DFT results

## Ce₃Rb₄S₈ in R3̄m, No. 166
r2SCAN+rVV10 results
m* of holes parallel to the (001) plane: 1.6 m₀
effective hole mass along the crystallographic c axis: 7.9 m₀

## PtSb₅Ti₁₀ in I422, No. 97
DFT-r2SCAN results
Ti 3d electron count per atom (filled states): 3.0
mean energy of the filled titanium 3d states measured from the Fermi level: -1.50 eV
Pt 5d electron count per atom (filled states): 8.9
mean energy of the filled platinum 5d states measured from the Fermi level: -4.09 eV
Sb 5s electron count per atom (filled states): 1.5
mean energy of the filled antimony 5s states measured from the Fermi level: -10.57 eV

## Hf6CuSn2 in P-62m
DFT-r2SCAN results
Hf 5d electron count per atom (filled states): 3.1
mean energy of the filled hafnium 5d states measured from the Fermi level: -1.62 eV
Cu 3d electron count per atom (filled states): 9.5
mean energy of the filled copper 3d states measured from the Fermi level: -3.99 eV
Sn 5s electron count per atom (filled states): 1.3
mean energy of the filled tin 5s states measured from the Fermi level: -8.02 eV

## Co₂LaSn₂ in C2/m, No. 12
DFT-r2SCAN results
La 5d partial density of states at the Fermi level per eV per La atom: 0.54
La 4f partial density of states at the Fermi level per eV per La atom: 0.085
Co 3d partial density of states at the Fermi level per eV per Co atom: 0.60
Sn 5s partial density of states at the Fermi level per eV per Sn atom: 0.028
Sn 5p partial density of states at the Fermi level per eV per Sn atom: 0.25